Q: What does r²SCAN give for LaRuZn11 (C2/m)?
A: The DOS(EF) is 0.36 per eV per atom.

Task: estimate the r²SCAN result for tetragonal AlCu4Si3Y2 (P-4m2).
Answer: reflection dip wavelength λ_dip 530 nm and reflectivity at the dip 45 %

Task: estimate the r²SCAN result for tetragonal AlLi2O4Tl (I-42m).
Answer: first-neighbor distance r(Al–O) 1.77 angstrom, first-neighbor distance r(Li–O) 1.97 angstrom and first-neighbor distance r(Tl–O) 2.16 angstrom

Task: estimate the r²SCAN result for tetragonal Hf5NbRu4 (P4/mmm).
Answer: interband imaginary permittivity ε″ at 0.5 eV 52, interband imaginary permittivity ε″ at 0.75 eV 40, interband imaginary permittivity ε″ at 1 eV 32, interband imaginary permittivity ε″ at 1.25 eV 28, interband imaginary permittivity ε″ at 1.5 eV 25 and interband imaginary permittivity ε″ at 2 eV 24

Q: What does r²SCAN+rVV10 shifted to the HSE06 gap give for trigonal Cl6KLiNp (P-31c)?
A: The long-wavelength refractive index is 1.68, the optical permittivity ε_opt is 2.83, the real part of the complex refractive index at 589 nm is 1.71, the optical anisotropy Δn in the long-wavelength limit is 0.018, the birefringence at 589 nm is 0.021 and the reciprocal dispersive power is 36.

Q: What does r²SCAN give for Ba2Sr3Al5Sn (P-6m2)?
A: The (ρλ)_max (worst transport axis) is 98.6 ×10⁻¹⁶ Ω m².

Q: What does r²SCAN give for tetragonal GaMg2Rh5Si2 (P4/mbm)?
A: The B0 is 173 GPa.

Q: What does r²SCAN+rVV10 shifted to the HSE06 gap give for monoclinic C2H10MgN8O4 (P21/c)?
A: The direct absorption edge (α = 1 μm⁻¹) is 6.74 eV, the theoretical absorption onset relative to the band gap is 0.04 eV, the direct absorption edge (α = 10 μm⁻¹) is 6.95 eV, the α_direct at λ = 589 nm is 0.00 per μm and the limiting efficiency of a 0.5-micrometre-thick solar cell based on the direct absorption spectrum is 0.0 %.